r2SCAN+SOC predicts that monoclinic Hf<sub>3</sub>TaPt<sub>4</sub>Si<sub>4</sub> (space group Pm) has a volume per atom of 15.7 Å³ per atom.
B3LYP predicts that orthorhombic ordered SrTe<sub>2.5</sub>Se<sub>0.5</sub> (space group Cmm2) (remark: doubtful: it includes the strain energy of another functional's geometry) has a SrTe<sub>3</sub>–SrSe<sub>3</sub> mixing energy (P-421m endmembers as reference) of 21.47 meV/atom.
r2SCAN+D3(BJ) gives a sheet of tetragonal MnCoS<sub>2</sub> (space group P-4m2) (2 layers) a theoretical energy gap of 0.00 eV.
DFT-PBEsol predicts that NaSiGe5 (space group Cmc21) has a theoretical energy gap of 0.00 eV.
SevenNet-l3i5 (machine-learned potential) gives a neutral native Cu interstitial (Cu<sub>i</sub>) in hexagonal ZrCuGa (space group P-6m2) (36-atom cell, from the pure elements) an E<sub>form</sub> of 0.21 eV.
AM05 gives a neutral vacant Al site (Va<sub>Al</sub>) in rhombohedral CaIrGaAl (space group R3m) (52-atom cell, from the pure elements) (remark: doubtful: it includes the strain energy of another functional's geometry) an E<sub>form</sub> of 2.39 eV.
DFT-r2SCAN predicts that the (110) surface of CaZr4Zn5 (space group P4/mmm) (7.1 Å film) has a specific surface energy of 1.49 J/m².
optB88-vdW gives monoclinic GaAlB<sub>2</sub>P<sub>4</sub>(010) surface (space group Cm) (7.0 Å film) a theoretical energy gap of 0.90 eV.
MN12-L predicts that HfVN2 (space group P4/mmm) has an electronic density of states near the Fermi level (within about 0.4 eV) of 0.733 states/eV per atom.
DFT-PBEsol predicts that Sb substituting for Se (site 1 of 2) in MgCd7Se3Te5 (space group Cm) (1 in 6) has an energy of substitution of 2.08 eV.
DFT-HSE06 gives a P substitutional on Te (P<sub>Te</sub>) in rhombohedral ordered YTe<sub>0.5</sub>S<sub>0.5</sub> (space group R3m) (1 in 13) (remark: doubtful: the average over energy may be far from the value at the Fermi level itself, and can even change the other way) an electronic density of states near the Fermi level (within about 0.4 eV) of 0.166 states/eV per atom.
r2SCAN+rVV10 predicts that a Mn substitutional on Ti (Mn<sub>Ti</sub>) (site 3 of 4) in trigonal WTi<sub>2</sub>C<sub>2</sub>Si (space group P3m1) (1 in 16) has an electron spin polarization in an energy window around E<sub>F</sub> of 1.26 %, a M<sub>tot</sub> per cell of 2.428 μB and a max. atomic spin moment m<sub>s</sub> of 2.383 μB.
r2SCAN+rVV10 predicts that orthorhombic Li<sub>2</sub>ZnGeO<sub>4</sub>(110) surface (space group Pmn2<sub>1</sub>) (8.2 Å film) has an E<sub>vac</sub> − E<sub>CBM</sub> of 2.58 eV.
WC predicts that a (11-20) film of CdInPSe (about 8 Å thick (on the ordered crystal's own axes), with Sb for the outermost P) has an ionisation energy of 5.04 eV.
DFT-r2SCAN predicts that monoclinic ordered Sc<sub>0.5</sub>Ga<sub>0.5</sub>N(010) surface (space group C2/m) (4.6 Å film) (remark: doubtful: the cell's symmetry or starting geometry may have kept it from a lower structure) has an average distance from each atom to its closest neighbor of 2.029 Å, a separation of the film's two opposite outermost atomic planes of 3.075 Å and a shortest nearest-neighbor distance of 1.970 Å.
SG4 predicts that In substituting for Ag (site 1 of 2) in TiAg3Zn12 (space group P4/mmm) (1 in 6) (remark: doubtful: it includes the strain energy of another functional's geometry) has an energy of substitution of 0.90 eV.
DFT-r2SCAN predicts that Ta3VN4 (space group P-6m2) has a volume per atom of 10.3 Å³ per atom.
DFT-PBEsol gives a Cu substitutional on Cd (Cu<sub>Cd</sub>) (next to 4 Se) in monoclinic Mg<sub>2</sub>Cd<sub>2</sub>Se<sub>3</sub>Te (space group Cm) (1 in 8) a theoretical widest DOS gap near the Fermi level E<sub>F</sub> of 1.048 eV and a theoretical energy separation between the highest filled and lowest empty states of 0.000 eV.
DFT-r2SCAN predicts that cubic Cs<sub>2</sub>MnCl<sub>6</sub>(110) surface (space group Fm-3m) (14.3 Å film) has an E<sub>vac</sub> − E<sub>CBM</sub> of 5.71 eV.
DFT-HSE06 gives a Te substitutional on Se (Te<sub>Se</sub>) (site 1 of 2) in a sheet of ordered GeS<sub>0.25</sub>Se<sub>0.75</sub> (16.7% Te) an ionisation energy of 4.40 eV.
SOGGA gives a sheet of monoclinic V<sub>2</sub>Se<sub>3</sub> (space group C2/m) (1 layer) a work function of 4.91 eV.
DFT-HSE06 gives orthorhombic Sr<sub>2</sub>Mg<sub>2</sub>GaSn (space group Pmc2<sub>1</sub>) an electronic density of states near the Fermi level (within about 0.4 eV) of 0.358 states/eV per atom.
DFT-r2SCAN predicts that O substituting for N (site 2 of 3) in Ga6Al2N3As5 (space group P1) (1 in 6) (remark: doubtful) has an energy of substitution of -2.06 eV.
BEEF-vdW gives half-Heusler ScPtSn(110) surface (4.5 Å film) an electronic density of states near the Fermi level (within about 0.2 eV) of 1.346 states/eV per atom.